Computed values

[PBEsol] a 3-atom Sn cluster on bare WC(0001), ending in W, unreacted with the surface (remark: the same calculation in r2SCAN+rVV10 missed its lab check): energy of the heaped or upright form less the flat-lying form = 2.39 eV
[rev-vdW-DF2] rhodium cluster (n = 3) on a bare monoclinic-phase WO3(001) substrate, unreacted with the surface (remark: the same calculation in r2SCAN+rVV10 missed its lab check; an atom lies within the surface; the flat form isn't level): energy of the heaped or upright form less the flat-lying form = 0.57 eV
[PBEsol] a 6-atom Co cluster on β-Si3N4(10-10) with 4.5 NH2 and 4.5 NH per nm², unreacted with the surface (remark: the same calculation in r2SCAN+rVV10 missed its lab check; may include a change of the surface itself; an atom lies within the surface; the flat form isn't level): energy of the heaped or upright form less the flat-lying form = -1.79 eV
[HSE06+D3(BJ)//r2SCAN+rVV10] Au4 adsorbed on single-layer 1T-SnS2, unreacted with the surface (remark: the same calculation in r2SCAN+rVV10 missed its lab check): energy of the heaped or upright form less the flat-lying form = -0.83 eV
[RPBE] 6-atom Re nucleus on a Cu(111) substrate, unreacted with the surface (remark: the same calculation in r2SCAN+rVV10 missed its lab check; a larger cell may hold a lower, longer shape): energy of the heaped or upright form less the flat-lying form = -0.06 eV
[r2SCAN+rVV10] 5-atom Sb nanocluster on the (0001) face of 4H-SiC, with one hydrogen atom bound to each outermost silicon atom, unreacted with the surface (remark: this method missed its lab check): energy of the heaped or upright form less the flat-lying form = -0.98 eV
[r2SCAN+rVV10] 3-atom Re nucleus on an Ir(111) substrate, unreacted with the surface (remark: this method missed its lab check): energy of the heaped or upright form less the flat-lying form = 2.30 eV
[PBEsol] Sb_6 cluster on α-cristobalite SiO2(101) (2.4 OSiMe3/nm², 2.4 OH/nm²), unreacted with the surface (remark: the same calculation in r2SCAN+rVV10 missed its lab check; may include a change of the surface itself; the flat form isn't level): energy of the heaped or upright form less the flat-lying form = -1.99 eV